DFT results

AlSb (F-43m), interstitial Zn, neutral; PBEsol (remark: its small supercell probably lowers the symmetry); Zn–Al interatomic distance (4 closest Al neighbours): 2.70 Å; spring constant along the Zn–Al axis for each of the 4 nearest Al atoms: 1.8 eV/Å²; Zn–Sb interatomic distance (6 closest Sb neighbours): 3.13 Å; spring constant along the Zn–Sb axis for each of the 6 nearest Sb atoms: 0.9 eV/Å²